DFT results

At the DFT-PBEsol level, In3Ga2AlP6 (space group P3m1, No. 156) shows a mass density of 4.237 g/cm3, a mean nearest-neighbour distance of 2.426 Å, an a of 3.992 Å, a unit cell dimension c of 19.79 Å and a mean bond length between the P site and its 4 nearest neighbours of 2.456 Å.